Simulation summary

* HgPSeS<sub>2</sub> (C2/m): optB88-vdW volume 24.4 Å³ per atom
* Mn4Pd3Pt (P4/mmm): PBEsol (remark: not the ground state) bulk modulus 160 GPa
* Al<sub>2</sub>NiMn (Cmmm): MACE-MPA-0 (machine-learned potential) volume 12.6 Å³ per atom
* Cd<sub>4</sub>ZnS<sub>3</sub>Te<sub>2</sub> (P1): PBEsol volume 26.8 Å³ per atom
* Al<sub>2</sub>GaAs<sub>3</sub> (I-4m2), +2% [001] uniaxial strain, lateral dimensions fixed: PBE0 theoretical band gap 2.66 eV
* Al<sub>3</sub>In<sub>2</sub>As<sub>3</sub>P<sub>2</sub> (R3m), biaxially strained by -0.5% in the (0001) plane: r2SCAN static dielectric constant 11.1
* RbLiTiF6 (P312): PET-MAD-S 1.6 (machine-learned potential) volume 15.8 Å³ per atom
* ZnCu<sub>2</sub>Sr<sub>2</sub>O<sub>2</sub>S<sub>2</sub> (I4/mmm): HISS theoretical smallest direct gap 3.093 eV